compound; case; functional; remark; segregation energy at the most stable site, relative to a substitutional site in bulk W (negative = favorable segregation) [eV]
rhenium at the Σ5 (210)[001] symmetric tilt grain boundary in bcc tungsten; one solute per 0.90 nm² of boundary area; GGA-PBEsol; the same calculation in r2SCAN missed its lab check; -0.57